DFT (PBEsol) run on Ru(0001), with a quarter layer of O in hcp hollows (2×2), band of the bend of CH bonded to two C and Ru (mixed with the C-C stretch of CH bonded to two C and Ru; the highest in wavenumber of 5 such; 3 modes per cell) at the reacting site after the step RuCp2 → C10H9Ru* + H* (RuCp2 dissociates at a C-H bond of a ring), cell area 1.0 nm² (remark: such values missed their lab check in r2SCAN+rVV10; the product may have lower forms) finished: intensity-weighted ⟨ν̃_harm⟩ = 1391 cm-1
r²SCAN+rVV10 run on amorphous InGaZnO4 with 6.9 OH per nm², band of the Ga-O stretch of OH bonded to Ga (one mode per cell) at the reacting site after the step O-SiH2(NHtBu)* + H2O → O-SiH2(OH)* + tBuNH2 (earlier: SiH2(NHtBu)2 binds at O-H and loses NHtBu as tBuNH2), 1.2 nm² cell (remark: such values missed their lab check in r2SCAN+rVV10; one small patch, and a learned potential made the glass; the product may have lower forms) finished: ω_harm = 629 cm-1
r²SCAN+rVV10 run on H-terminated Si(100)-(2×1) (one H per dimer atom), band of the C-C stretch of CH3 bonded to C (mixed with the symmetric N-C stretch of CH2 bonded to C and N; the 2nd highest in wavenumber of 3 such; one mode per cell) at the reacting site after the step Si-H* + Hf(NEt2)4 → Si-Hf(NEt2)3* + HNEt2, cell area 1.2 nm² (remark: the product may have lower forms) finished: ω_harm = 1007 cm-1, harmonic wavenumber ν̃ of the deuterated analogue (D instead of H) = 834 cm-1
r²SCAN+rVV10 run on bare germanium (001) surface with a 2×1 reconstruction, band of the Ge-B stretch of BH2 bonded to two Ge (the lower in wavenumber of 2 such; one mode per cell) at the reacting site after the step BH3(g) → BH2* + H* (at the two atoms of one dimer (bare Ge and bare Ge)), cell area 2.6 nm² (remark: other bonds also changed, which the equation doesn't show; the product may have lower forms) finished: ω_harm = 386 cm-1, harmonic wavenumber ν̃ of the deuterated analogue (D instead of H) = 348 cm-1
DFT (PBEsol) run on pristine Mo(110) slab, band of the twist of CH2 bonded to C and three Mo (mixed with the rock of CH3 bonded to C; antisymmetric deformation of CH3 bonded to C; one mode per cell) at the reacting site before the step Et* + H* → C2H6 (earlier: C2H6 dissociates at a bond to H), cell area 1.1 nm² (remark: such values missed their lab check in r2SCAN+rVV10) finished: ω_harm = 1108 cm-1
rev-vdW-DF2 run on OH-covered monoclinic HfO₂(1̄11) (2.3 terminal OH nm⁻², 2.3 bridging OH nm⁻²), band of the symmetric C-H stretch of CH2 bonded to Al and C (one mode per cell) at the reacting site after the step O-H* + AlEt3 → O-AlEt2* + C2H6, cell area 1.3 nm² (remark: such values missed their lab check in r2SCAN+rVV10; the product may have lower forms) finished: ω_harm = 2904 cm-1
rev-vdW-DF2 run on amorphous SiO₂ with a surface OH density of 4.1 nm⁻², band of the antisymmetric C-H stretch of CH2 bonded to C and N (the lower in wavenumber of 2 such; one mode per cell) at the reacting site before the step (O)2Hf(NEtMe)2* + H2O → (O)2Hf(NEtMe)(OH)* + HNEtMe (earlier: Hf(NEtMe)4 binds at O-H and loses NEtMe as HNEtMe, then the grafted group loses NEtMe as HNEtMe to another O-H), cell area 1.5 nm² (remark: such values missed their lab check in r2SCAN+rVV10; one small patch, and a learned potential made the glass) finished: ω_harm = 2858 cm-1
r²SCAN+rVV10 run on amorphous Al₂O₃ with a surface OH density of 7.2 nm⁻², band of the bend of OH bonded to two Al (the 3rd highest in wavenumber of 3 such; one mode per cell) at the reacting site before the step O-H* + HfCl4 → O-HfCl3* + HCl, cell area 1.1 nm² (remark: such values missed their lab check in r2SCAN+rVV10; one small patch, and a learned potential made the glass; other bonds also changed, which the equation doesn't show; less sure, as it couples to atoms that were held) finished: ω_harm = 698 cm-1, harmonic wavenumber ν̃ of the deuterated analogue (D instead of H) = 543 cm-1
PBEsol at r²SCAN's lattice run on HfSiO4 (I41/amd), F on O's site next to a vacancy of Hf, charge -1, C1 symmetry, local vibrational mode: the 3rd highest of 3 found about its light atoms, in a phonon gap (remark: its lab check passed, but had no case like this; may lie within the host's longitudinal optical band) finished: harmonic vibrational wavenumber = 705 cm-1
r²SCAN+rVV10 run on pristine Ir(111) slab, band of the bend of CH bonded to two C and Ir (mixed with the C-C stretch of CH bonded to two C and Ir; the 2nd highest in wavenumber of 5 such; 2 modes per cell) at the reacting site before the step C5H5* + H* → CpH (earlier: CpH dissociates at a bond to H), cell area 1.0 nm² (remark: such values missed their lab check in r2SCAN+rVV10) finished: intensity-weighted ⟨ν̃_harm⟩ = 1266 cm-1, harmonic wavenumber ν̃ of the deuterated analogue (D instead of H) = 1067 cm-1
RPBE run on 2H-MoS₂ (No. 194), V_S-Hᵢ complex, 2H polytype, at the measured lattice, charge -1, C3v symmetry, local vibrational mode: the 2nd highest of 2, 2-fold degenerate finished: harmonic vibrational wavenumber = 567 cm-1
DFT (PBEsol) run on β-Si3N4(0001) with 6.0 NH2 and 6.0 NH per nm², band of the rock of CH2 bonded to C and N (mixed with the rock of CH3 bonded to C; the lower in wavenumber of 2 such; one mode per cell) at the reacting site after the step N-Hf(NH2)(NEtMe)2* + NH3 → N-Hf(NH2)2(NEtMe)* + HNEtMe (earlier: Hf(NEtMe)4 binds at N-H and loses NEtMe as HNEtMe, then NH3 replaces the grafted group's NEtMe with NH2, releasing HNEtMe), 1.5 nm² cell (remark: such values missed their lab check in r2SCAN+rVV10; the product may have lower forms) finished: ω_harm = 770 cm-1
rev-vdW-DF2 run on pristine W(110) slab, band of the wag of CH2 bonded to C and Ru (2 modes per cell) at the reacting site after the step Ru(dmbd)(CO)3 → Ru(dmbd)(CO)2* + CO* (dmbd = 2,3-dimethylbutadiene), cell area 1.1 nm² (remark: such values missed their lab check in r2SCAN+rVV10; the product may have lower forms) finished: intensity-weighted ⟨ν̃_harm⟩ = 904 cm-1
DFT (r2SCAN) run on wurtzite GaN, As_N-B_Ga complex, charge +2, C1 symmetry, local vibrational mode: the 4th highest of 8, mostly of atoms other than the defect's B, in a phonon gap (remark: its lab check passed, but had no case like this) finished: harmonic vibrational wavenumber = 509 cm-1, harmonic LVM frequency for ¹⁰B instead of ¹¹B at the defect B site = 510 cm-1
DFT (r2SCAN) run on zinc-blende GaP, point defect P_Ga, charge 0, C3v symmetry, local vibrational mode: the highest of 3, 2-fold degenerate finished: harmonic vibrational wavenumber = 449 cm-1, harmonic wavenumber for a supercell of 64 lattice sites with single-k-point sampling = 455 cm-1
HSE06 at r²SCAN's lattice run on ordered Hf₀.₅Zr₀.₅O₂ (No. 7), N_O-Sc_Hf complex, polar orthorhombic phase, Hf and Zr in alternate (001) planes, charge +3, at a 3-fold site of O, C1 symmetry, local vibrational mode: the highest of 2 (remark: its lab check passed, but had no case like this) finished: harmonic vibrational wavenumber = 1203 cm-1
r²SCAN+rVV10 run on pristine Al(111) slab, band of the umbrella of CH3 bonded to Si (2 modes per cell) at the reacting site after the step SiMe3* → SiMe2* + Me* (earlier: SiMe3(NMe2) dissociates at its bond to NMe2), cell area 1.1 nm² (remark: such values missed their lab check in r2SCAN+rVV10; the product may have lower forms) finished: intensity-weighted ⟨ν̃_harm⟩ = 1240 cm-1, harmonic wavenumber ν̃ of the deuterated analogue (D instead of H) = 959 cm-1
DFT (r2SCAN) run on 2H-WSe₂, O_Se-V_W complex, 2H polytype, at the measured lattice, charge -1, Cs symmetry, local vibrational mode: the highest of 4 (remark: the ground state's spin is unsure) finished: harmonic vibrational wavenumber = 607 cm-1, harmonic wavenumber after ¹⁶O → ¹⁸O isotopic substitution of the defect's oxygen = 574 cm-1
RPBE at r²SCAN's lattice run on α-quartz GeO2 (P3121), Al on Ge's site next to P on Ge's site, charge 0, C1 symmetry, local vibrational mode: the 2nd highest of 12, mainly a stretch of O-P (remark: its lab check passed, but had no case like this) finished: harmonic vibrational wavenumber = 1008 cm-1